DFT results

Compound, Space group, Theory, Remark, Result
ZrAl intermetallic, Pnma, LDA (VWN), -, density of states within about 0.2 eV of the Fermi energy 0.498 states/eV per atom
BaZnMgTe3 (barium zinc magnesium telluride), Cmcm, r2SCAN+D3(BJ)-ATM, doubtful, "orientationally averaged electronic relative permittivity εr,∞ 8.370; polarization-averaged long-wavelength refractive index 2.893"